Computed values

- CrLi2F6 (P42/mnm), neutral Vac_{Cr} defect, 36-atom host supercell: GGA-PBEsol greatest distance moved by any host atom 0.515 Å
- In4Sr3Ge2 (C2/m), (010) facet, 4.6 Å slab: WC vacuum work function 2.64 eV
- Al4Co3Mn (P4/mmm), (110) facet, 10.0 Å slab: WC magnetic moment per atom 0.29 μB per atom
- VMoSr4O8 (Cmmm): v2-sregTM DOS near EF (about ±0.4 eV) 0.255 states/eV per atom, spin polarization near the Fermi level 68.67 %, highest spin magnetic moment among all atomic sites 1.276 μB
- CdZnLi8N4 (P2/m): r²SCAN directionally averaged hole effective mass (harmonic mean) 1.222 mₑ, median energy of optical transitions 4.681 eV
- AlGa7TeSe7 (P3m1), neutral Te_{Se} defect (site 7 of 7), 48-atom host supercell: DFT-LDA computed widest band gap in the vicinity of the Fermi level 0.683 eV, computed energy gap between occupied and unoccupied states 0.683 eV
- CoNi2Al2 (R-3m), (0001) surface, 9.7 Å film: HSE DOS near EF (about ±0.2 eV) 0.250 states/eV per atom, spin polarization near the Fermi level 4.61 %, highest spin magnetic moment among all atomic sites 1.721 μB
- SnMn2S6 (C2/m): rVV10 highest spin magnetic moment among all atomic sites 2.865 μB
- RhY3Si3 (P-1), neutral Vac_{Y} defect (16-fold site), 28-atom simulation cell, with respect to the elemental phases: GGA-PBEsol defect formation energy 3.87 eV
- Ga2NAs (Pm), neutral As vacancy (site 3 of 3), 24-atom cell: HSE DOS near EF (about ±0.4 eV) 0.112 states/eV per atom
- Co2LaBaO5 (P4/mmm): r²SCAN volume per atom 13.2 Å3/atom
- Ga3B2NP4 (R3m), (11-20) facet, 5.2 Å slab: r²SCAN+SOC (remark: doubtful: it includes the strain energy of another functional's geometry) surface energy 0.97 J m-2
- Au2Cu3 (R-3m), (0001) surface, 3.6 Å film: GGA-PBEsol (remark: doubtful: the k-mesh, or the interpolation on it, may be too coarse) vacuum work function 5.22 eV
- NaGeBiTe3 (Cm): PET-MAD-S 1.6 (machine-learned potential) volume per atom 31.1 Å3/atom
- scandium sesquitelluride (Immm), (010) facet, 11.5 Å slab: r²SCAN E_vac − E_CBM 4.46 eV
- IrBa2O4 (I4/mmm), (001) facet, 13.2 Å slab: TM DOS near EF (about ±0.2 eV) 0.547 states/eV per atom
- Pd3AuSb8 (R-3), (0001) surface, 11.3 Å film: mBEEF (remark: doubtful: it includes the strain energy of another functional's geometry) surface energy 0.85 J m-2
- Ga4Al3Sb7 (P1), neutral Al vacancy (site 1 of 2), 28-atom cell, from the pure elements: SOGGA defect formation energy 1.93 eV
- Ga5AlAs2Sb4 (Pm), neutral Sb vacancy (site 3 of 4), 24-atom cell: r²SCAN mean outward NN displacement Δr around the defect -0.143 Å, greatest distance moved by any host atom 0.418 Å
- W3Mo2Ge2Si8 (C2/m): r²SCAN+D3(BJ)+SOC volume per atom 13.5 Å3/atom
- Al2Ir2Mn3Ti (P-4m2): HISS DOS near EF (about ±0.4 eV) 0.239 states/eV per atom, spin polarization near the Fermi level 50.57 %, highest spin magnetic moment among all atomic sites 4.200 μB
- InSc3Mg (Cmcm): vdW-DF3-opt1 DOS near EF (about ±0.2 eV) 1.264 states/eV per atom
- MoHfN2 (P-6m2): GGA-PBEsol B0 259 GPa
- PtPdTe4, (110) film, about 12 Å thick (on the ordered crystal's own axes), with Se for the outermost Te: HSE computed band gap Eg 0.00 eV